DFT results

| formula | symmetry | system | functional | remark | result |
|---|---|---|---|---|---|
| Mg-Pt compound MgPt₂ | Pnma, orthorhombic | - | r2SCAN meta-GGA | - | volume 15 Å^3/atom |
| polar o-phase HfO₂ with 2 extra O, 1 extra Zr, 2 extra H, 1 missing Hf and a net charge of +2 (model 242953) | - | - | Our DFT code (PBEsol) | - | E_rel (start = 0) -0.75 eV |
| zinc tin chloride (ZnSnCl₆) | P312, trigonal | - | r2SCAN+rVV10 | - | magnetization M 0.0 μB per atom |
| MgPdPt | Cmmm | (100) surface | r2SCAN meta-GGA | - | WF 4.5 eV |
| CsCl-type MgPd | Pm-3m | - | r2SCAN meta-GGA | - | D_calc 6.91 g/cm³; ΔE vs. competing phases -78 meV atom⁻¹; E_coh 3.62 eV per atom; DOS at the Fermi level 0.40 per eV per atom |
| PbHF₁₃As₂ | P2₁/c, monoclinic | - | HSE06 hybrid DFT | - | calculated minimum direct band gap 7.29 eV |
| MgO: MgO with 1 C and 2 O added, and 2 Mg removed, in charge state −2, structure f2f092 | - | - | Our DFT code (PBEsol) | - | E_rel (start = 0) -0.77 eV |
| potassium lithium cadmium oxide (KLiCdO₂) | C2/m, monoclinic | - | DD-r2SCANH with spin-orbit coupling | - | offset of the lowest direct gap above the band gap computed with DD-r²SCANH 0.00 eV |
| In4As3P at +0.5% strain | - | - | golden rule with model ε(q) on k·p from HSE with spin-orbit coupling, exact exchange interpolated by composition | - | direct electron Auger coefficient Cn (log10) -28.10 cm⁶/s; base-10 logarithm of the direct hole Auger coefficient -27.61 cm⁶/s |
| chalcopyrite magnesium silicon arsenide | - | - | the study of doping limits (r2SCAN, against HSE06's band edges) | - | p-type Fermi-level pinning energy above the valence-band maximum 0.02 eV; n-type doping limit below the CBM 0.07 eV; max(n-type doping limit below CBM, p-type doping limit above VBM) 0.07 eV |
| Li₂SeO₃ | C2/m, monoclinic | - | optB86b-vdW | - | magnetization M 0.0 μB per atom |
| Eu₂H₃I | P3̄m1, trigonal | - | r2SCAN meta-GGA | the magnetic order is undecided | maximum local magnetic moment 6.67 Bohr magnetons; μ_0M_s 1.47 T; magnetic energy difference ΔE = E_other − EFM (lowest-energy other order) 1 meV per magnetic atom |
| CH3\|Ge1Si1\|H at +0.4% strain with 16.5×10¹² holes per cm² | - | - | VASP (PBE, rigid bands) | - | bandgap Stark shift 37 meV |
| dielectric stack of 1.8 nm HfO₂ over 0.5 nm SiO₂ topped with TaC and containing 1 capping-plane strontium and 1 oxygen-plane nitrogen atoms | - | - | Our DFT code (LDA) | - | VT 0.399 V; common logarithm of the gate leakage current per unit area -3.15 A/cm²; Φm,eff 4.59 eV; interface separation work (W_sep) 6.83 J/m² |
| BaY2MgO5 | Immm | - | r2SCAN meta-GGA | - | E_f -3.4 eV per atom |
| BaSrZnCl6 | P21 | - | r2SCAN+U, scaled to measurement | - | Eem(Mn²⁺) from r²SCAN+U 1.82 eV |